Computed values

Calculations on an H atom (of a hydroxyl; nearest O at 0.991 and 1.77 Å; its O has Zn at 1.94 Å (which has 4 O), Zn at 1.99 Å (5 O), Zn at 2.07 Å (5 O)) at interstitial H (charge +1; as a hydroxyl; nearest metals Zn at 2.3 Å, Zn at 2.4 Å, Zn at 2.5 Å, Ga at 2.8 Å and Zn at 2.8 Å) in amorphous In-Ga-Zn-O (In:Ga:Zn = 1:3:6) with HSE06 on r2SCAN geometries (remark: such values missed their lab check, which had only other elements; a learned potential made the glass) yield a NQCC C_Q for ²H of 0.215 MHz and a quadrupole asymmetry parameter η of 0.04.

Calculations on an H atom (neighbours Ga at 1.66 Å (which has 3 O), Ga at 1.73 Å (3 O); nearest O at 2.72 and 2.73 Å) at an O vacancy holding one H (charge +1; as H on metal; the missing O was bonded to 3 Ga; nearest metals Ga at 1.6 Å, Ga at 1.9 Å, Ga at 3.0 Å, Ga at 3.2 Å and Ga at 3.6 Å) in gallium zinc oxide (amorphous, 5 Ga per 1 Zn) with HSE06 on r2SCAN geometries (remark: such values missed their lab check, which had only other elements; a learned potential made the glass; includes a lasting rearrangement of the glass) yield a NQCC C_Q for ²H of 0.100 MHz and a quadrupole asymmetry parameter η of 0.11.

With LAK on r2SCAN geometries, we obtain for an H atom (neighbours Ga at 1.60 Å (which has 4 O), Ga at 1.94 Å (4 O); nearest O at 2.30 and 2.37 Å) at an O vacancy with one H 4.1 Å away (charge +1; as H on metal; the missing O was bonded to 3 Ga; the metals nearest to the vacant site are Ga at 2.2 Å, Ga at 2.6 Å, Ga at 2.9 Å, Ga at 3.1 Å and Ga at 3.1 Å) in indium gallium oxide (amorphous, 1 In per 5 Ga) (remark: such values missed their lab check, which had only other elements; a learned potential made the glass) a NQCC C_Q for ²H of 0.062 MHz and a quadrupole asymmetry parameter η of 0.68.

Calculations on an H atom (of a hydroxyl; nearest O at 1.002 and 1.73 Å; its O has In at 2.14 Å (which has 4 O), In at 2.20 Å (5 O), In at 2.58 Å (6 O)) at an O vacancy holding two H (charge +2; as one H on metal and a hydroxyl; the missing O was bonded to 3 In; nearest metals In at 1.9 Å, In at 2.2 Å, In at 2.7 Å, In at 3.1 Å and In at 3.3 Å) in indium zinc oxide (amorphous, 5 In per 1 Zn) with DFT (r2SCAN) (remark: such values missed their lab check, which had only other elements; a learned potential made the glass) yield a NQCC C_Q for ²H of 0.188 MHz and a quadrupole asymmetry parameter η of 0.03.

Calculations on an H atom (neighbours Ga at 1.56 Å (which has 3 O), Ga at 1.99 Å (3 O); nearest O at 2.52 and 2.61 Å) at an O vacancy holding one H (charge -1; as H on metal; the missing O was bonded to 2 Ga and 1 Zn; nearest metals Ga at 1.7 Å, Ga at 2.0 Å, Zn at 2.2 Å, Ga at 3.6 Å and Ga at 3.6 Å) in gallium zinc oxide (amorphous, 1 Ga per 1 Zn) with DFT (r2SCAN) (remark: such values missed their lab check, which had only other elements; a learned potential made the glass; metals trap two of the electrons) yield a NQCC C_Q for ²H of 0.077 MHz and a quadrupole asymmetry parameter η of 0.19.

With DFT (r2SCAN), we obtain for an H atom (of a hydroxyl; nearest O at 1.014 and 1.55 Å; its O has Ga at 1.85 Å (which has 4 O), Ga at 2.10 Å (5 O), In at 2.37 Å (5 O)) at interstitial H (charge -1; as a hydroxyl; nearest metals Ga at 2.2 Å, Ga at 2.7 Å, Ga at 2.7 Å, Ga at 2.8 Å and In at 3.0 Å) in amorphous In-Ga-Zn oxide (In:Ga:Zn = 1:4:1) (remark: such values missed their lab check, which had only other elements; a learned potential made the glass; metals trap two of the electrons, and in HSE06 such forms are almost never as stable as charge +1; includes a lasting rearrangement of the glass) a NQCC C_Q for ²H of 0.168 MHz and a quadrupole asymmetry parameter η of 0.08.

With LAK on r2SCAN geometries, we obtain for an H atom (neighbours In at 1.76 Å (which has 5 O), Zn at 1.84 Å (4 O); nearest O at 2.27 and 2.52 Å) at an O vacancy holding one H (charge -1; as H on metal; the missing O was bonded to 3 In and 1 Zn; nearest metals In at 1.9 Å, In at 2.1 Å, In at 2.6 Å, Zn at 2.7 Å and In at 2.9 Å) in indium zinc oxide (amorphous, 2 In per 1 Zn) (remark: such values missed their lab check, which had only other elements; a learned potential made the glass; it may ionize in a larger cell; metals trap two of the electrons, and in HSE06 such forms are almost never as stable as charge +1) a NQCC C_Q for ²H of 0.053 MHz and a quadrupole asymmetry parameter η of 0.33.

Calculations on an H atom (neighbours In at 1.97 Å (which has 4 O), In at 2.03 Å (5 O); nearest O at 2.64 and 2.78 Å) at an O vacancy holding one H (charge +1; as H on metal; the missing O was bonded to 2 In and 1 Ga; nearest metals In at 2.1 Å, In at 2.3 Å, Ga at 2.7 Å, Zn at 3.0 Å and Ga at 3.2 Å) in amorphous In-Ga-Zn-O (In:Ga:Zn = 2:1:3) with LAK on r2SCAN geometries (remark: such values missed their lab check, which had only other elements; a learned potential made the glass; includes a lasting rearrangement of the glass) yield a NQCC C_Q for ²H of 0.039 MHz and a quadrupole asymmetry parameter η of 0.31.